At the r²SCAN+rVV10 level, perovskite CaTiO3 with 1 Ce for Ti in 8 formula units (stress-free, space group P1) (remark: not checked against measurements) shows an effective coordination number of Ti of 5.5, a largest displacement of Ti from its ideal site of 0.15 Å, a mean bond length of Ce of 2.184 Å, a shortest bond of Ce of 2.170 Å, an effective coordination number of Ce of 6 and a largest displacement of Ce from its ideal site of 0.05 Å.

At the r²SCAN+rVV10 level, Al,Ti-codoped polar orthorhombic (Pca2_1) Hf0.5Zr0.5O2 with Al on 6.25% and Ti on 3.12% of the cation sites and compensating vacancies on 1.56% of the O sites (stress-free, one quasi-random Zr15Hf14Al2TiO63 cell) shows an effective coordination number of Ti of 5.5, a mean bond length of Ti of 1.949 Å, an effective coordination number of O of 3.2 and a mean bond length of O of 2.106 Å.